{"formula": "aqueous cleavage of the Si-Sb bond of Si(OH)3-SbH2 (a cluster model of antimony-doped silicon) by F⁻", "case": "1 M etchant, 3 more waters treated explicitly, associative channel", "xc": "PBE0-D3(BJ)/SMD//B3LYP-D4", "remark": "this method missed its lab check", "Gibbs free energy barrier at 25 °C (largest rise from the reactants or any preceding minimum) [kJ mol⁻¹]": 44.5, "log10 of the per-bond transition state theory rate in s⁻¹ at 25 °C in 1 M etchant": 5.0}
{"formula": "the aqueous cleavage of the Si-O bond of Si(CH2CH2CF3)(CH3)2-OSiH3 (a cluster model of a silylated oxide or low-k film) by HF2⁻", "case": "3 further explicit waters, etchant at 1 mol/L, associative path", "xc": "r²SCAN-D4/SMD//B3LYP-D4", "remark": "this method missed its lab check", "Gibbs free energy barrier at 25 °C (largest rise from the reactants or any preceding minimum) [kJ mol⁻¹]": 84.2, "log10 of the per-bond transition state theory rate in s⁻¹ at 25 °C in 1 M etchant": -2.0}
{"formula": "aqueous etch step in which water, assisted by NH3, cleaves the Si-Si bond of the Si cluster model Si(SiH3)2F-SiH3", "case": "1 M etchant, 3 more waters treated explicitly, associative channel", "xc": "LC-ωPBE-D3(BJ)/SMD//B3LYP-D4", "remark": "this method missed its lab check", "Gibbs free energy barrier at 25 °C (largest rise from the reactants or any preceding minimum) [kJ mol⁻¹]": 58.8, "log10 of the per-bond transition state theory rate in s⁻¹ at 25 °C in 1 M etchant": 2.5}
{"formula": "hydrolytic Si-O bond cleavage in SiH2(SiH3)-OH, representing silicon, by water in water", "case": "associative reaction in pure water with 3 more waters included explicitly", "xc": "DLPNO-CCSD(T)/CBS//B3LYP-D4 plus ωB97M-V/SMD solvation", "remark": "this method missed its lab check", "Gibbs free energy barrier at 25 °C (largest rise from the reactants or any preceding minimum) [kJ mol⁻¹]": 111.7, "common logarithm of the transition-state theory (TST) rate per bond per second in pure water at 25 °C": -6.8}
{"formula": "the aqueous cleavage of the Si-O bond of Si(OH)3-OAl(OH)2(H2O) (a cluster model of a silicate of Al) by acid hydrolysis with H3O⁺", "case": "3 further explicit waters, etchant at 1 mol/L, associative path", "xc": "ωB97M-V/SMD//B3LYP-D4", "remark": "this method missed its lab check; the metal has fewer neighbors than in many solids, so may react far more easily than its film; the metal may hold too few waters; forms with a further bridge, which can be much lower, were left out", "Gibbs free energy barrier at 25 °C (largest rise from the reactants or any preceding minimum) [kJ mol⁻¹]": 72.8, "log10 of the per-bond transition state theory rate in s⁻¹ at 25 °C in 1 M etchant": 0.0}
{"formula": "Mo-O bond breaking by OH⁻(aq) in MoO3 modeled as a MoO2(OH)-OMoO2OH cluster", "case": "1 additional explicit water molecule(s), etchant 1 mol/L, hydrolysis pathway", "xc": "PBE0-D3(BJ)/SMD//B3LYP-D4", "remark": "this method missed its lab check; the metal has fewer neighbors than in many solids, so may react far more easily than its film; the metal may hold too few waters; with so few waters the barrier may be far off; ωB97M-V's barriers on metals are below measured ones; forms with a further bridge, which can be much lower, were left out", "Gibbs free energy barrier at 25 °C (largest rise from the reactants or any preceding minimum) [kJ mol⁻¹]": 21.7, "log10 of the per-bond transition state theory rate in s⁻¹ at 25 °C in 1 M etchant": 9.0}
{"formula": "Zr-O bond cleavage in Zr(OH)3-OZr(OH)3 by (COOH)2(aq), with Zr(OH)3-OZr(OH)3 as a model cluster for ZrO2", "case": "3 further explicit waters, etchant at 1 mol/L, a second alternative to the lowest path found, a path on which the metal first binds the new group", "xc": "r²SCAN-D4/SMD//B3LYP-D4", "remark": "this method missed its lab check; the vibrations don't confirm a saddle; the metal has fewer neighbors than in many solids, so may react far more easily than its film; the metal may hold too few waters; ωB97M-V's barriers on metals are below measured ones; forms with a further bridge, which can be much lower, were left out", "Gibbs free energy barrier at 25 °C (largest rise from the reactants or any preceding minimum) [kJ mol⁻¹]": 48.8}
{"formula": "the aqueous cleavage of the Si-Si bond of Si(OH)3-SiH2SiH3 (a cluster model of silicon) by OH⁻", "case": "3 further explicit waters, etchant at 1 mol/L, associative path", "xc": "r²SCAN-D4/SMD//B3LYP-D4", "remark": "this method missed its lab check", "Gibbs free energy barrier at 25 °C (largest rise from the reactants or any preceding minimum) [kJ mol⁻¹]": 50.5, "log10 of the per-bond transition state theory rate in s⁻¹ at 25 °C in 1 M etchant": 3.9}
{"formula": "aqueous Si-N bond-breaking etch reaction between two HF molecules and the Si(NHSiH3)(NH2)2-NHSiH3 cluster model of SiN_x", "case": "associative route in 1 M pre-associated etchant with 3 extra explicit solvent waters", "xc": "PBE0-D3(BJ)/SMD//B3LYP-D4", "remark": "this method missed its lab check; probably overstates the barrier, as another protonated group would leave first; ωB97M-V's Si-N barriers are far below those from measured etch rates", "Gibbs free energy barrier at 25 °C (largest rise from the reactants or any preceding minimum) [kJ mol⁻¹]": 46.5, "lg(k/s⁻¹) per bond from Eyring theory at 25 °C and c(preassociated etchant) = 1 mol/L": 4.6}
{"formula": "aqueous OH⁻-induced Ge–Ge bond cleavage in Ge(OGeH3)(GeH3)2–GeH3, a cluster model for germanium beneath its native oxide", "case": "adduct-free direct pathway, 1 M etchant, 3 added explicit waters", "xc": "LC-ωPBE-D3(BJ)/SMD//B3LYP-D4", "remark": "this method missed its lab check; ωB97M-V's barriers for Ge and SiGe are far above those from measured etch rates", "Gibbs free energy barrier at 25 °C (largest rise from the reactants or any preceding minimum) [kJ mol⁻¹]": 94.5, "log10 of the per-bond transition state theory rate in s⁻¹ at 25 °C in 1 M etchant": -3.8}
{"formula": "aqueous oxidation of the Si-Si bond of Si(OH)3-SiH2PH2 (a cluster model of phosphorus-doped silicon) by peracetic acid", "case": "reactants plus 3 explicit H2O, etchant conc. 1 M, multistep oxidative route", "xc": "LC-ωPBE-D3(BJ)/SMD//B3LYP-D4", "remark": "this method missed its lab check", "Gibbs free energy barrier at 25 °C (largest rise from the reactants or any preceding minimum) [kJ mol⁻¹]": 89.3, "log10 of the per-bond transition state theory rate in s⁻¹ at 25 °C in 1 M etchant": -2.8}
{"formula": "aqueous reaction in which H2O2 combined with HCl oxidizes the silicon–silicon bond of SiHF2-SiH3 (a molecular model of silicon)", "case": "stepwise oxidation by 1 molar preassociated etchant with 3 added explicit waters", "xc": "ωB97M-V/C-PCM//B3LYP-D4", "remark": "this method missed its lab check", "Gibbs free energy barrier at 25 °C (largest rise from the reactants or any preceding minimum) [kJ mol⁻¹]": 88.4, "lg(k/s⁻¹) per bond from Eyring theory at 25 °C and c(preassociated etchant) = 1 mol/L": -2.7}
{"formula": "the aqueous cleavage of the Ge-Ge bond of Ge(GeH3)(OH)2-GeH3 (a cluster model of germanium) by HF", "case": "4 further explicit waters, etchant at 1 mol/L, associative path", "xc": "LC-ωPBE-D3(BJ)/SMD//B3LYP-D4", "remark": "this method missed its lab check; ωB97M-V's barriers for Ge and SiGe are far above those from measured etch rates", "Gibbs free energy barrier at 25 °C (largest rise from the reactants or any preceding minimum) [kJ mol⁻¹]": 150.2, "log10 of the per-bond transition state theory rate in s⁻¹ at 25 °C in 1 M etchant": -13.5}
{"formula": "HF-induced scission of the Si–O linkage of Si(OH)F2-OH in the aqueous phase", "case": "3 additional explicit waters, etchant concentration 1 mol/L, associative mechanism, alternative to the lowest-energy path located", "xc": "PBE0-D3(BJ)/SMD//B3LYP-D4", "remark": "this method missed its lab check; the vibrations don't confirm a saddle", "Gibbs free energy barrier at 25 °C (largest rise from the reactants or any preceding minimum) [kJ mol⁻¹]": 43.5}
{"formula": "HF cleavage of Si-C in SiF3-CH2OH(aq), a cluster model of a low-κ film as made or after plasma", "case": "1 M etchant, 3 more waters treated explicitly, associative channel", "xc": "PBE0-D3(BJ)/SMD//B3LYP-D4", "remark": "this method missed its lab check", "Gibbs free energy barrier at 25 °C (largest rise from the reactants or any preceding minimum) [kJ mol⁻¹]": 120.6, "log10 of the per-bond transition state theory rate in s⁻¹ at 25 °C in 1 M etchant": -8.3}
{"formula": "aqueous etching of the B–O linkage of the cluster B(OH)F-OSi(OH)3, modelling borosilicate glass, by OH⁻ and N(CH3)4⁺", "case": "3 additional explicit water molecules, 1 M preassociated etchant, alternative associative pathway, not the lowest path found", "xc": "r²SCAN-D4/SMD//B3LYP-D4", "remark": "this method missed its lab check", "Gibbs free energy barrier at 25 °C (largest rise from the reactants or any preceding minimum) [kJ mol⁻¹]": 67.5}